First-principles data

Crystal  Symmetry  System  Method  Result  lab value
C2OTa3  C2/m, #12  -  r2SCAN  density 14.24 g/cm³; energy above competing phases 227 meV/atom; cohesive energy 8.03 eV/atom; states at Fermi level 0.28 per eV per atom  -
S4SbSc5  Immm, #71  -  r2SCAN  bulk modulus 95 GPa  -
SrPtIn4  Cmcm  (100) surface  r2SCAN  work function 3.87 eV  -
GaSnBi  I4mm  -  r2SCAN+rVV10, from the optical spectrum  plasma energy of the free electrons 9.11 eV  -
BaFSbSe2  P-1, #2  -  AMSET (on HSE06's bands)  mobility of electrons in the photodiode 27.1 cm²/(V s); mobility of holes in the photodiode 2.4 cm²/(V s)  -
BaO2Zn  P3_121, #152  -  Boltzmann equation in r2SCAN  share of the lattice thermal conductivity that is tunnelling between modes at 300 K by the Boltzmann equation in r2SCAN 9.33 %; ratio of the lattice thermal conductivity in r2SCAN at 300 K in the best direction to that in the worst 1.15; lattice thermal conductivity in r2SCAN at 300 K in the worst direction 2.74 W/(m K); mean width of the phonons, as a share of their frequency, in r2SCAN at 300 K 3.2 %; mean lattice thermal conductivity at 300 K by the Boltzmann equation in r2SCAN 2.88 W/(m K)  -
As2TeY3  P-3m1, #164  -  r2SCAN+rVV10  bulk modulus 78 GPa  -
ordered Sr0.5Ca0.5Cl2  I4_1/a, #88  -  r2SCAN+rVV10  density 2.83 g/cm³; energy above competing phases 31 meV/atom; cohesive energy 4.41 eV/atom  -
beta-InSe  -  -  r2SCAN  electronic permittivity by r2SCAN 7.34  electronic permittivity = 6.7 (β, in the basal plane, 298 K, Lorentz oscillator reflectance fit)
Bi2In5Te  Cm, #8  -  r2SCAN, with independent particles  film's extinction coefficient k at 248 nm 2.39; film's refractive index n at 248 nm 0.83  -
BCuHg2S4  I-42m, #121  -  r2SCAN+rVV10  volume 19.2 Å³/atom  -
Cs2S2Te(011) slab  Cmc2_1, #36  -  r2SCAN+rVV10  surface energy 0.31 J/m2  -